Computed values

* Fm-3m LaN(100) on P63/mmc LaSeF(10-10): r²SCAN+rVV10 with HSE06 band edges valence band offset ΔEv (positive if lower in LaSeF) 1.65 eV, conduction band offset ΔEc (positive if lower in LaSeF) -0.16 eV
* Tm/CdSe(10-10): r²SCAN with HSE06 band edges (remark: this method failed a lab check: a barrier's change between two contacts on one III–V crystal; this method failed a lab check: a barrier's change between two nitrides or other such compounds on Si or Ge; 4f levels left out) Ec − EF at the interface -0.55 eV, EF − Ev at the interface 1.97 eV